compound & space group & system & method & remark & result \\
\hline
Ta$_3$TiC$_4$ (tantalum titanium carbide) & - & thin (11$\bar{2}$0)-oriented layer, parent-cubic {110} orientation, with a thickness of about 8 Å & HSE & - & workfunction 3.92 eV \\
Pd3Cu4 & Fmmm & - & r²SCAN & - & volume 13.0 Å³ per atom \\
W$_2$Mo$_3$Se$_{10}$ (tungsten molybdenum selenide) & - & phosphorus dopant on a selenium site (site 2 of 5) in a sheet, substitution level 1/20 & DFT-LDA & - & total magnetization of the cell 0.980 μB; largest atomic spin magnetic moment 0.374 μB \\
MnSn$_2$SbO$_8$ & Cmmm & - & GGA-PBEsol & - & density of states within about 0.4 eV of the Fermi energy 0.163 states/eV per atom; electron spin polarization in an energy window around E$_F$ 88.48 %; largest atomic spin magnetic moment 3.357 μB \\
InAl$_4$P$_5$ (indium aluminum phosphide) & I$\bar{4}$ & (100) facet, 17.5-Å-thick slab & rMS-RPBEl & - & ionization potential 5.09 eV \\
HgZn$_4$SeS$_3$Te & Pm & - & PBE0 & doubtful: it includes the strain energy of another functional's geometry & ΔE$_{mix}$ vs. R3m HgZn$_4$Se$_4$Te and R3m HgZn$_4$S$_4$Te 7.325 meV atom⁻¹ \\
Fe$_5$WSi$_4$ (iron tungsten silicide) & - & thin (110)-oriented layer, slab thickness of about 8 Å, indexed in the ordered cell, Fe atoms nearest the surface replaced with Os & BEEF-vdW & - & workfunction 5.08 eV \\
Mg$_2$C$_3$ (magnesium carbide) & C2/m & phosphorus dopant on a carbon site (5-fold site), substitution level 1/24 & mBEEF & doubtful: it includes the strain energy of another functional's geometry & ΔE$_{sub}$ 1.21 eV \\
Cu$_2$AsSe$_2$S & Cmc2$_1$ & - & GGA-PBEsol & - & ΔH$_f$ -0.12 eV per atom \\
AgGaSeSO8 & Cm & - & GGA-PBEsol & - & effective mass of electrons 0.49 m0 \\
Sc$_2$Ni$_4$GaGe$_3$ (scandium nickel gallium germanide) & P$\bar{4}$m2 & indium dopant on a germanium site (4-fold site), substitution level 1/12 & r2SCAN-L & - & density of states within about 0.4 eV of the Fermi energy 0.647 states/eV per atom \\
intermetallic Ti$_4$IrCu(110) & P4/mmm & 4.2-Å-thick slab & DFT-LDA & - & calculated bandgap 0.00 eV \\
NdSb$_2$O$_4$I & P4/mmm & - & HSE & - & largest atomic spin magnetic moment 2.829 μB \\
intermetallic MgIn$_3$Sn$_2$(010) & Cmmm & 21.4-Å-thick slab & r2SCAN+SOC & doubtful & density of states within about 0.2 eV of the Fermi energy 0.392 states/eV per atom \\
intermetallic CrIr$_5$(010) & Cmmm & 11.4-Å-thick slab & r²SCAN & doubtful: it includes the strain energy of another functional's geometry & surface energy per unit area 2.94 J/m² \\
Hf2TiTe9 & P-1 & - & r2SCAN+D3(BJ) & - & volume 28.4 Å³ per atom \\
pyrochlore Y$_2$Mo$_2$O$_7$ & - & strontium dopant on an yttrium site, substitution level 1/8 & GGA-PBEsol & - & ΔE$_{sub}$ 1.06 eV \\
intermetallic PtAg & Pmmn & - & r²SCAN & doubtful & ΔH$_f$ -0.04 eV per atom \\
ZrMoSi (zirconium molybdenum silicide) & Pnma & (100) facet, 6.9-Å-thick slab & BLYP & - & density of states within about 0.2 eV of the Fermi energy 0.747 states/eV per atom \\
intermetallic TiCoAl(001) & Cmcm & 6.0-Å-thick slab & HSE12s & - & calculated bandgap 0.00 eV \\
SrSnF$_6$ (strontium tin fluoride) & P312 & - & HSE06+BSE & - & E$_b$ (lowest direct exciton) 2.825 eV; optical gap (lowest bright exciton) 5.601 eV; n$_{BSE}$(589 nm) 1.445 \\
Ti$_4$NbMoSi$_2$ (titanium niobium molybdenum silicide) & Pm & - & EV93 & - & density of states within about 0.4 eV of the Fermi energy 1.219 states/eV per atom \\
Ti$_6$Cr$_2$C$_3$N$_5$ & P1 & neutral vacant carbon site (site 1 of 3), pure-element reservoirs, 32-atom supercell & r2SCAN+rVV10 & doubtful: it includes the strain energy of another functional's geometry & defect formation energy 1.30 eV \\
KTi2F7 & Cmmm & neutral Ti interstitial, 30-atom cell & HSE & doubtful: the run may have ended in a false, metastable or unconverged electronic or spin state & density of states within about 0.4 eV of the Fermi energy 0.109 states/eV per atom; electron spin polarization in an energy window around E$_F$ 99.98 %; total magnetization of the cell 8 μB; largest atomic spin magnetic moment 1.217 μB \\
monoclinic ZnWO$_4$ & - & bromine dopant on an oxygen site (3-fold site), substitution level 1/16 & GGA-PBEsol & - & calculated largest gap near E$_F$ 2.495 eV; calculated gap between the highest occupied and lowest unoccupied levels 0.000 eV \\
Sn$_2$Si$_5$C$_6$Ge & R3m & nitrogen dopant on a carbon site (site 4 of 6), substitution level 1/18 & GGA-PBEsol & doubtful: it relaxed to a cell whose proportions differ from the given one's by over 8% & ΔE$_{sub}$ -0.05 eV \\
Ga$_4$BP$_4$Sb(11$\bar{2}$0) & R3m & 3.8-Å-thick slab & r2SCAN+D4 & - & ionization potential 5.52 eV \\
Hf2TiVN4 & R-3m & - & SevenNet-l3i5 (machine-learned potential) & - & min. optical phonon freq. at Γ (imag. as negative) 77.99 1/cm \\
intermetallic MnNi$_5$(10$\bar{1}$0) & P$\bar{6}$2m & 7.4-Å-thick slab & HSE & - & calculated bandgap 0.00 eV \\
LaAg$_8$Te$_6$ (lanthanum silver telluride) & R$\bar{3}$ & - & r²SCAN & - & second-order elastic constant C$_{33}$ 45.05 GPa; second-order elastic constant C$_{44}$ 9.64 GPa; ν$_{VRH}$ 0.318; isotropic aggregate V$_P$ 2.350 km s⁻¹; v$_t$ (polycrystal) 1.215 km s⁻¹; Debye temperature from elastic constants 134.4 K \\
CaCu2Al & P63/mmc & (10-10) surface, 3.6 Å film & r2SCAN+D3(BJ)-ATM & - & density of states within about 0.2 eV of the Fermi energy 0.488 states/eV per atom \\
intermetallic NbV$_2$W$_3$Mo$_6$(010) & Cmmm & 14.0-Å-thick slab & r2SCAN+SOC & - & workfunction 4.18 eV \\